formula & symmetry & functional & B$_{0}$ [GPa] \\
\hline
MoLaO$_{3}$ & Cmcm & r2SCAN+U & 173 \\
sodium orthoniobate (Na$_{3}$NbO$_{4}$) & I-43m & r²SCAN & 73 \\